Calculations on orthorhombic HfRuFeSi in Imm2 with MACE-MPA-0 (machine-learned potential) yield a highest Gamma-point phonon wavenumber of the calculated cell of 283.4 cm-1.
With r²SCAN, we obtain for SrZn2AlSi in C2 a calculated E_gap of 0.0 eV.
Calculations on orthorhombic Sc₄NS₃ in Cmmm (on the lattice of Sc4BS3) with r²SCAN yield a N(E) within ~0.2 eV of EF of 0.402 states/eV per atom.
With HLE17, we obtain for trigonal SrCa₂N₂ in P3̄m1 (remark: doubtful) a me* of 0.33 m_0.
Calculations on MgZnSn2As4 in I-4 with GGA-PBEsol yield a frequency of the lowest Γ-point optical mode (negative values denote imaginary frequencies) of 56.26 cm-1.
With PET-OMat-S (machine-learned potential), we obtain for orthorhombic MgScZnGa in Pmmm an E_form of -0.4 eV atom⁻¹.
With r2SCAN+rVV10, we obtain for monoclinic PbMg₃TeSSe₂ in Cm (remark: doubtful: it includes the strain energy of another functional's geometry) an E_form of -1.1 eV atom⁻¹.
Calculations on rhombohedral AuGeAs in R3m with r²SCAN yield an E_form of 0.0 eV atom⁻¹.
Calculations on rhombohedral CdAl₄As₄S in R3m (+0.5% biaxial strain in the (10-10) plane) with r²SCAN yield an E(ε) − E(0) of 0.523 meV/atom and a mean in-plane stress (negative in compression) of 0.715 GPa.
With HSE06, we obtain for tetragonal SnGeSi₄ in I4̄m2 (+1.2% shear strain between [110] and [001]) a calculated E_gap of 0.8 eV.
With vdW-DF3-opt1, we obtain for tetragonal V₅Mo₂ in I4/mmm (at 5 GPa) an average volume per atom of 13 A^3/atom.
Calculations on ZrSn2S4Se2 in Cm with r2SCAN+D3(BJ) yield a unit-cell parameter a of 13.65 Å, a b-axis length of 3.717 Å, a c of 8.958 Å, a density of 4.660 g/cm³, a mean nearest-neighbor separation of 2.576 Å and a lattice parameter β (conventional cell) of 105.4 degrees.
Calculations on monoclinic ordered BeSiP₁.₅As₀.₅ in C2 with GGA-PBEsol (remark: doubtful) yield a ⟨ε∞⟩ of 10.05 and a n∞ (orientational average) of 3.170.
Calculations on monoclinic ordered BaSn₀.₅Ge₀.₅O₃ in P2₁ with HSE06 yield a calculated smallest direct gap of 4.494 eV.
Calculations on orthorhombic Ta₂O₅ in Cmmm (at 6 GPa) with GGA-PBEsol (remark: doubtful: two programs disagree under PBEsol) yield a frequency of the lowest Γ-point optical mode (negative values denote imaginary frequencies) of -31.15 cm-1.
With r²SCAN, we obtain for tetragonal KZn₂GaSe₄ in I4̄ an E_form of -0.8 eV atom⁻¹.
With LDA, we obtain for tetragonal LaAuO in P4/nmm (remark: without LO-TO splitting) a maximum zone-center phonon frequency (no LO-TO splitting) of 460 cm-1.
Calculations on triclinic Sr₄Zr₃PbO₁₂ in P1̄ with HSE06 yield a calculated E_gap of 3.9 eV.
With LAK, we obtain for trigonal In₃PSb₂ in P3m1 a N(E) within ~0.2 eV of EF of 0.026 states/eV per atom.
Calculations on orthorhombic Ti₂Co₂Ag in Immm with EAM (force field) (remark: doubtful: it relaxed to a cell whose proportions differ from the given one's by over 8%) yield an average volume per atom of 16 A^3/atom.
Calculations on rhombohedral Al₂Ni₃As in R3̄m (on the lattice of Mg2Ni3As) with GGA-PBEsol yield an intraband plasma frequency ωp (isotropic average) of 4.194 eV, an intraband plasma energy for polarisation parallel to the basal plane of 3.433 eV, a free-carrier plasma energy in the c direction of 5.404 eV, a product of resistivity and electron mean free path, averaged over directions of 14.35 10⁻¹⁶ Ω m², an in-plane ρ0 × λ (⊥ c) of 18.03 10⁻¹⁶ Ω m² and a c-axis resistivity scaling figure of merit (ρ0λ) of 10.19 10⁻¹⁶ Ω m².
With TM, we obtain for BaCa4Te5 in C2/m (-4.5% biaxial strain in the (001) plane) a calculated smallest direct gap of 1.822 eV.
With WC, we obtain for Cu2GaBSe4 in I-4 a me* of 0.10 m_0.
Calculations on hexagonal NaTlSe₂ in P6̄m2 with GGA-PBEsol yield an E_form of -0.5 eV atom⁻¹.
Calculations on Cd3Zn3O2Te4 in Cm with MACE-MPA-0 (machine-learned potential) yield an average volume per atom of 27 A^3/atom.
With r²SCAN, we obtain for B2 AuMg (+0.75% biaxial strain in the (001) plane) a N(E) within ~0.2 eV of EF of 0.270 states/eV per atom, an average Fermi velocity of 14.04 10⁵ m/s, an E(ε) − E(0) of 0.252 meV/atom and a mean in-plane stress (negative in compression) of 0.365 GPa.
With HSE06, we obtain for hexagonal Au₂Ga in P6₃/mmc a frequency of the lowest Γ-point optical mode (negative values denote imaginary frequencies) of 56.12 cm-1.
With HSE06, we obtain for Au2S in Pn-3m (+1.6% uniaxial strain along [111]) a calculated smallest direct gap of 2.997 eV, an E(ε) − E(0) of 0.454 meV/atom and a σ (uniaxial, tension positive) of 0.374 GPa.
With r²SCAN, we obtain for tetragonal Na₂HgSiSe₄ in I4̄2m a frequency of the lowest Γ-point optical mode (negative values denote imaginary frequencies) of 31.46 cm-1.
With mBEEF, we obtain for Sn3Ge2Si in I-4m2 an average volume per atom of 28 A^3/atom.
With PET-MAD-S 1.6 (machine-learned potential), we obtain for tetragonal LaRh₂B₂O in I4/mmm a frequency of the lowest Γ-point optical mode (negative values denote imaginary frequencies) of 99.62 cm-1.
Calculations on tetragonal ZrCuIn₂ in P4/mmm (on the lattice of ZrAgIn2) with HSE06 yield a calculated E_gap of 0.0 eV.